formula; space group; system; method; remark; top optical phonon [cm⁻¹]
Mg2RuRhNi4C2; I4/mmm; -; PET-OMat-S (machine-learned potential); without LO-TO splitting; 779
SnGeN2; R3m; -; PBE; without LO-TO splitting; 756
NaLaPb2O6; P4/mmm; -; MACE-MPA-0 (machine-learned potential); without LO-TO splitting; 600
ScGaO3; Cm; -; r2SCAN; without LO-TO splitting; 757
ScInN2; R-3m; -4.5% uniaxial strain along [0001]; optB88-vdW; without LO-TO splitting; 581
WHfN₂; P-6m2; -; PBEsol; without LO-TO splitting; 617
AlGaLu₂S₅O; Cm; -; PBEsol; without LO-TO splitting; 548
ordered Ga₀.₅Al₀.₅Sb; R3m; under +3.38% shear between [1-100] and [11-20]; r2SCAN; without LO-TO splitting; 321